Simulation summary

OH/NH-terminated β-Si3N4(0001) (6.0 OH/nm², 6.0 NH/nm²), etch step (*N)2(*NH)Si(OH) + HF(g) + NH3(g) → (*N)2(*NH)SiF + H2O(g) + NH3(g) (HF replacing OH, with NH3 as the proton's relay), 1.50 nm² cell | transition-state theory on HSE06-D3(BJ)//r²SCAN+rVV10 (remark: r2SCAN+rVV10 missed its lab check on barriers; a higher saddle may lie on the way; a lower path may exist; a proton is already shared or passed in the adsorbed state; the saddle covers only a later part of the step; the surface is metastable, as it has a lower form) | common logarithm of the rate coefficient in s⁻¹ for crossing the barrier from the adsorbed state at 25 °C: -13.3 | common logarithm of the rate coefficient in s⁻¹ for crossing the barrier from the adsorbed state at 250 °C: -2.1 | common logarithm of the rate coefficient in s⁻¹ for crossing the barrier from the adsorbed state at 600 °C: 3.9
Si(100) slab with I surface coverage of 13.5 atoms per square nanometre, built from the bare p(2×2) surface with buckled dimers, reaction I(g) → I(surface), 1.18 nm² cell | HSE06//r²SCAN+rVV10 (remark: r2SCAN+rVV10 missed its lab check on metals; a rebuilt layer, which a real surface needn't reach) | mean energy of reaction for building up this coverage from zero: -1.82 eV
zinc-blende GaAs in F-43m, interstitial H, charge -1 | PBEsol (partly with r²SCAN force constants) + T-matrix (remark: not checked against measurements; the defect's scattering is probably a little low; a charged defect's resonance can depend on the cell's size; from a small supercell, whose images affect the defect strongly) | ν_res, lowest resonant scattering frequency of phonons, sharp or broad, from phase shifts: 1.4 THz
magnesium-doped Hf0.75Zr0.25O2, monoclinic P21/c polymorph, 6.25% cation-site substitution, 3.12% of O sites vacant as compensation, stress-free, one quasi-random Hf23Zr7Mg2O62 cell | r²SCAN+rVV10 | ε_r^S (static, mean): 17.0 | smallest eigenvalue of the static ε_r tensor at zero strain change: 14.7 | second-largest principal static permittivity at constant strain: 17.7 | largest principal static relative permittivity ε^S: 18.7
amorphous ternary oxide containing indium and zinc in a mole ratio of 1 to 2, O atom (bonded to 3 In and 1 Zn at 2.12 to 2.28 Å), defect-free, quenched sample 6 | r²SCAN with semicore states (remark: such values missed their lab check; a learned potential made the glass) | ¹⁷O C_Q: -2.77 MHz
amorphous In-Ga-Zn oxide (In:Ga:Zn = 2:1:2), O atom (bonded to 1 In, 1 Ga and 1 Zn; to 1 In, 1 Ga and 2 Zn without the defect; 2.70 Å from the defect) at an O vacancy (charge 0; the missing O was bonded to 1 In, 1 Ga and 1 Zn; nearest metals Ga at 1.7 Å, Zn at 1.8 Å, Zn at 2.6 Å, In at 2.9 Å and Ga at 3.7 Å) | DFT (r2SCAN) (remark: not checked against measurements; a learned potential made the glass; with the core hole its sign may differ) | initial-state O 1s core-level binding energy shift relative to the O average in the defect-free film: -0.12 eV | initial-state contribution to the O 1s binding energy shift, referenced to the same atom with no defect present: 0.10 eV
the aqueous cleavage of the Si-N bond of Si(NHSiH3)(OH)2-NHSiH3 (a cluster model of silicon nitride) by HF2⁻ with NH4⁺, 3 further explicit waters, etchant at 1 mol/L, its parts already together, associative path | LC-ωPBE-D3(BJ)/SMD//B3LYP-D4 (remark: this method missed its lab check) | free energy of the product complex with respect to the isolated reactants at 25 °C: -14.5 kJ/mol
amorphous In-Ga oxide (In:Ga = 2:1), O atom (bonded to 3 In and 1 Ga at 1.90 to 2.65 Å), defect-free, quenched sample 8 | r²SCAN with semicore states (remark: such values missed their lab check; a learned potential made the glass; the sign means little, as η is near 1) | ¹⁷O C_Q: 2.44 MHz
rock-salt lead(II) selenide, N-for-Se substitution | r²SCAN+rVV10 | nearest-neighbour distance d_NN of N (neighbour: Pb), charge -1: 2.32 Å | magnitude of the N displacement from its lattice site for defect charge -1: 0.37 Å
bulk GaSb (F-43m) in which C substitutes for 6.25% of the Ga (N_C = 1.1×10²¹ cm⁻³), periodic array of neutral dopants, at the undoped r2SCAN+rVV10 lattice, site symmetry -43m | DFT (r2SCAN) (remark: not checked against measurements) | mean C nearest-neighbour bond length: 2.339 Å | displacement of the C atom from its ideal lattice site: 0.00 Å | average distance from the original host atom to its nearest neighbors before substitution: 2.643 Å
first activated complex formed as HF breaks the Si–N bond of Si(NH2)2(OH)–NHSiH3 (a cluster mimicking silicon nitride) in aqueous medium, 1 further explicit water, etchant at 1 mol/L, associative path; at this point: Si-F forms | ωB97M-V/SMD//B3LYP-D4 | Wiberg bond index of the Si–N bond to the leaving group: 0.83 | IAO charge on the central Si atom: 1.82 e | IAO partial charge of the leaving nitrogen atom: -1.18 e | Wiberg bond index of the forming Si–F bond: 0.17
α-cristobalite SiO2(101) with single silanols (one OH per surface Si) at 4.9 per nm², reaction O-Mn(iPr-amd)* + H2O → O-Mn(OH)* + HiPr-amd (co-reactant's ligand exchange; following O-H* + Mn(iPr-amd)2 → O-Mn(iPr-amd)* + HiPr-amd; the grafted Mn is bonded to one O and one OH of the surface; iPr-amd = N,N'-diisopropylacetamidinato), 1.63 nm² cell | RPBE//r²SCAN+rVV10 (remark: not checked against measurements) | adsorption energy of the reactant before it reacts (negative values mean binding): -0.34 eV | net reaction energy including product desorption, from separated reactants to separated products: -0.18 eV | reaction energy for the lowest-energy site found, between separated reactants and separated products: -0.26 eV | reaction energy from separated reactants to adsorbed products, before desorption: -0.71 eV | desorption energy E_des (gaseous product): 0.52 eV
sinoite (disilicon dinitride oxide), Co-for-Si substitution, charge +1, spin 3, about C1 symmetry, nucleus: Si with 1 O at 1.61 Å and 3 N at 1.71 to 1.75 Å, 3.09 Å from the atom with the most spin | PBEsol on HSE06 geometries (remark: not a gapped ground state in this method; the isotropic part lacks core polarization) | ²⁹Si a_iso: 0.76 MHz | anisotropic ²⁹Si hyperfine constant b (A∥ = a + 2b): -0.41 MHz
4H-SiC in P63mc, Al on Si's site next to Al on Si's site, on the quasi-cubic site of Si and the quasi-cubic site of Si, net spin 2 μB at charge 0 and 1 μB at charge -1, in a metastable form at charge -1 | DFT (r2SCAN) (remark: the spin is unsure; a lower electronic state was found; this method missed its lab check) | (0/−) charge transition level above the VBM: 0.10 eV | (0/−) charge transition level below the CBM: 2.51 eV
Al3Sc in Pm-3m, interstitial Br, most stable site, Br takes a site of Al and pushes that atom out, Br next to 9 Al and 4 Sc, host Al displaced off the lattice sites | DFT (r2SCAN) | energy quantum of the softest of the three localised bromine vibrations with the host held fixed: 11 meV | second-lowest of the three local vibrational mode energies of Br (host atoms fixed): 11 meV | highest vibrational mode energy ħω of Br (host atoms fixed): 15 meV
clean (111) surface of iridium, band of the symmetric C-H stretch of CH2 bonded to C and Ir (mixed with the antisymmetric C-H stretch of CH3 bonded to C; one mode per cell) at the reacting site before the step ZnEt* → Zn* + Et* (earlier: ZnEt2 dissociates at its bond to Et), 1.0 nm² cell | DFT (PBEsol) (remark: not checked against measurements) | out-of-plane IR intensity per cell: 1.4 km/mol
Ge(111) with each top-layer Ge atom bearing one H, reaction Ge-H* + AlMe3 → Ge-AlMe2* + CH4 (ligand exchange on a hydrogen-ended surface), 1.25 nm² cell | transition-state theory on rev-vdW-DF2//r²SCAN+rVV10 (remark: not checked against measurements) | log10(rate/s⁻¹) per free site from the gas at 1 Torr, 100 °C: -5.6 | log10(rate/s⁻¹) per free site from the gas at 1 Torr, 200 °C: -4.4 | log10(rate/s⁻¹) per free site from the gas at 1 Torr, 300 °C: -3.6 | log10(rate/s⁻¹) per free site from the gas at 1 Torr, 400 °C: -3.0 | log10 of the rate coefficient in s⁻¹ for crossing the barrier out of the adsorbed state at 100 °C: 1.1 | log10 of the rate coefficient in s⁻¹ for crossing the barrier out of the adsorbed state at 200 °C: 3.4
bare diamond(100) with symmetric dimers (2×1), etch step NF3(g) → F (on 1 C) + NF2 (near the surface, with no covalent bond to it) (NF3 breaking its N-F bond), 1.01 nm² cell | transition-state theory on rev-vdW-DF2//r²SCAN+rVV10 (remark: not checked against measurements; its electronic state is in doubt; r2SCAN+rVV10's magnetism here may be an artefact) | log10(r/s⁻¹) for barrier crossing per vacant site from the gas at 1 Torr and 25 °C: 0.0 | log10(r/s⁻¹) for barrier crossing per vacant site from the gas at 1 Torr and 250 °C: 1.1 | log10(r/s⁻¹) for barrier crossing per vacant site from the gas at 1 Torr and 600 °C: 1.9 | common logarithm of the rate coefficient in s⁻¹ for crossing the barrier from the adsorbed state at 25 °C: 8.1 | common logarithm of the rate coefficient in s⁻¹ for crossing the barrier from the adsorbed state at 250 °C: 9.8
gaseous ScEt2(NH2)⁺, doublet, cation of: amidodiethylscandium | ωB97X-D3(BJ) | highest Hirshfeld spin population on one ethyl ligand: 0.86 | Hirshfeld spin population ρ_s(amido): 0.01
ruthenium monoaluminide in Pm-3m, Os-for-Ru substitution | DFT (r2SCAN) (remark: not checked against measurements) | heat of solution of osmium (references: bulk Os and bulk Ru): 0.54 eV
amorphous In-Ga-Zn-O (In:Ga:Zn = 2:3:1), O atom (bonded to 1 In and 2 Ga; 3.02 Å from the defect) at interstitial H (charge +1; as a hydroxyl; nearest metals Zn at 2.5 Å, Ga at 2.6 Å, In at 2.6 Å, In at 2.7 Å and In at 2.7 Å) | LAK on r²SCAN geometries (remark: such values missed their lab check; a learned potential made the glass) | ¹⁷O C_Q: 5.66 MHz
m-zirconium oxide, As-for-O substitution, on the O site with 4 Zr neighbours at a mean 2.21 Å, net spin 1 μB at charge +4 and 0 μB at charge +3 | HISS (remark: it has rearranged away from the named sites; one charge is never the lowest (negative U); such values missed their lab check) | PL FWHM (0 K, electron capture, initial charge +4): 0.52 eV
Mo((CH3)3CN)2(N(CH3)2)2* → Mo((CH3)3CN)2(CH3NCH2)(N(CH3)2)* + H* on Mo(321) at an O precoverage of 7.8 nm⁻², 1.67 nm² cell | optB88-vdW//rev-vdW-DF2 (remark: the same calculation in rev-vdW-DF2 missed its lab check on clean surfaces' barriers; the layer rearranges into a higher form than its reference, and a lower one may exist; the clean surface's value is doubtful) | ΔΔE_TS (covered − clean, each vs. gas phase): 2.07 eV
V_O + H near the Al2O3/Ge(001) interface, 0.4 Å into the amorphous Al2O3 from interface 1, the upper (001) face of Ge against Al2O3 | HISS (remark: one site in one model; includes a wider rearrangement of the stack; the carrier is trapped on other atoms nearby; its rebonding leaves an atom further out short of a bond; not checked against measurements) | hydrogen binding energy (positive when bound, relative to the free atom) for a charge-conserving reaction at q = -1: 3.92 eV